Computed values

## intermetallic Ta$_2$PdPt [Cmmm]
r2SCAN results
Pd NQCC (absolute value): 77.0 MHz
highest NQR transition frequency for Pd: 23.0 MHz

## Fe4GaAl3 [Pmmm]
r2SCAN results
atomic volume: 12.8 Å3/atom

## lead titanium oxide (Pb$_4$TiO$_6$) [Cc]
r2SCAN results
m$_e$*: 1.10 m_0

## intermetallic Sr$_3$Ni$_2$In$_3$ [C2/m]
r2SCAN results
compression modulus: 39 GPa

## nickel tin fluoride (NiSnF$_4$) [C2]
r2SCAN+U+rVV10 results
crystal density: 5.10 g/cm³

## intermetallic HfRh$_2$Pd [P4/mmm]
r2SCAN results
electric field gradient V$_{zz}$ at Pd: -4.30 ×10²¹ V/m²
(V$_{xx}$ − V$_{yy}$)/V$_{zz}$ at the Pd site: 0.00
Pd NQCC (absolute value): 68.7 MHz
highest NQR transition frequency for Pd: 20.6 MHz

## intermetallic ScZrIr$_2$Ga$_4$ [Amm2]
r2SCAN results
average atomic basin volume of scandium from Bader analysis: 11.1 Å³
average atomic basin volume of zirconium from Bader analysis: 14.4 Å³
average atomic basin volume of iridium from Bader analysis: 23.4 Å³
average atomic basin volume of gallium from Bader analysis: 15.2 Å³

## calcium rhodium platinum germanide (Ca$_2$RhPt$_3$Ge$_4$) [P$\bar{4}$m2]
r2SCAN results
width of the energy range where the principal components of Re ε differ in sign: 0.00 eV
average interband ε₂ between 800 and 2500 nm: 41

## barium zinc zirconium telluride (Ba$_2$ZnZrTe$_5$) [Cmc2$_1$]
r2SCAN+rVV10 results
number of 5p electrons per barium atom in filled states: 6.0
centre of gravity of the occupied Ba 5p states with respect to the top of the valence band: -13.11 eV
number of 3d electrons per zinc atom in filled states: 10
centre of gravity of the occupied Zn 3d states with respect to the top of the valence band: -6.85 eV
number of 4d electrons per zirconium atom in filled states: 2.7
number of 5s electrons per tellurium atom in filled states: 1.8

## intermetallic YZn$_2$In$_2$ [I4/mmm]
r2SCAN results
reflectance trough wavelength: 700 nm
R$_{min}$ at the reflectivity dip: 56 %

## yttrium silver germanide (Y$_2$AgGe$_2$) [P4/mbm]
r2SCAN results
average atomic basin volume of yttrium from Bader analysis: 16.4 Å³
average atomic basin volume of silver from Bader analysis: 25.6 Å³
average atomic basin volume of germanium from Bader analysis: 25.0 Å³

## intermetallic Y$_2$RuAu [P4/mmm]
r2SCAN results
mean atoms-in-molecules (AIM) charge on Y: 1.62 e
mean atoms-in-molecules (AIM) charge on Ru: -1.62 e
mean atoms-in-molecules (AIM) charge on Au: -1.63 e